[DFT-PBEsol] half-Heusler TiNiGe (F-43m): G-modulus = 91 GPa, elastic modulus = 230 GPa
[r2SCAN+U] Ni₃PdPt₂O₉ (P3c1): E_f = -0.89 eV/atom
[r2SCAN+U] NiO (Fm-3m), temperature: 300, grain: 20: Γ_4ph/Γ_total of heat-carrying phonons at 300 K (r2SCAN+U, BTE) = 9.2 %, Λ_50 (r2SCAN+U phonon BTE, 300 K) = 161.1 nm
[r2SCAN with the coupling to phonons] Zr₈N₇ (Fm3̄m), spin-orbit: if heavy: linear specific heat coefficient γ_el (r2SCAN, incl. any SOC correction) = 24.01 mJ/(mol K²)
[HSEsol] galena (PbS): optical permittivity ε_opt = 14.64, lowest zone-center optical phonon frequency = 59 cm-1, highest zone-centre vibrational frequency including the LO shift = 227 cm-1 [experimental value: electronic permittivity 18.4 (NaCl type, 77 K)]
[PET-MAD, harmonic, on a structure that the potential relaxed and DFT didn't] K₃Pb₅ThF₁₇ (Pmc2₁), element: F: lowest Γ-point optical phonon frequency from a machine-learned potential (negative if imaginary) = -40 cm-1, MLIP highest zone-center phonon frequency without the non-analytical correction = 456 cm-1, lowest cell-doubling zone-boundary phonon frequency (MLIP, imaginary modes shown as negative) = -56 cm-1, frequency of the most unstable phonon mode with a machine-learned interatomic potential (negative, or 0 if all modes are stable) = -56 cm-1, upper limit of the phonon spectrum predicted by an ML potential = 466 cm-1
[DFT-r2SCAN] Hf₃CoRh₂Bi₃ (I4̄m2): G-modulus = 61 GPa, elastic modulus = 159 GPa
[DFT-PBEsol] Rh₂Te (Fm3̄m): E_f = -0.16 eV/atom
[DFT-r2SCAN] AgHg₂GaS₄ (Pmn2₁): magnetization M = 0.00 Bohr magnetons per atom
[DFT-HSE06] CuB₃SeS₃ (C2/m): theoretical E_g = 2.29 eV
[r2SCAN+rVV10] Ga4Sb3As (P-43m): average volume per atom = 26.9 A^3/atom
[r2SCAN+rVV10] Ru₂HfGe (Fm3̄m): G-modulus = 116 GPa, elastic modulus = 301 GPa